In5AlAs3PSb2 (space group No. 6) by r²SCAN => mean distance from P to its 4 nearest neighbours 2.593 Å, mean distance from As to its 4 nearest neighbours 2.648 Å
Hg2SnGeAsP3 (space group P1) by r²SCAN => mean distance from P to its 4 nearest neighbours 2.501 Å
Al4N2AsP (space group Cc) by r²SCAN => mean distance from P to its 4 nearest neighbours 2.317 Å, mean distance from As to its 4 nearest neighbours 2.364 Å
CaZrP2O8 (space group No. 12) by r²SCAN => mean distance from P to its 4 nearest neighbours 1.536 Å
Cu2Ga6As3PTe4 (space group No. 42) by HSE06 => mean distance from P to its 4 nearest neighbours 2.411 Å
Cu2SbPS6 (space group Cm) by HSE06 => mean distance from P to its 4 nearest neighbours 2.057 Å, mean distance from Sb to its 4 nearest neighbours 2.363 Å
BaHfP2O8 (space group C2/m) by HSE06 => mean distance from P to its 4 nearest neighbours 1.529 Å
ordered In0.2Al0.8As0.2Sb0.4P0.4 (space group No. 44) by HSE06 => mean distance from P to its 4 nearest neighbours 2.453 Å
HfZrTiNi4P4 (space group No. 6) by r²SCAN => mean distance from P to its 4 nearest neighbours 2.316 Å
Cu6AsPS4Se4 (space group No. 38) by r²SCAN => mean distance from P to its 4 nearest neighbours 2.194 Å
Ga6P5Sb (space group No. 8) by HSE06 => mean distance from P to its 4 nearest neighbours 2.363 Å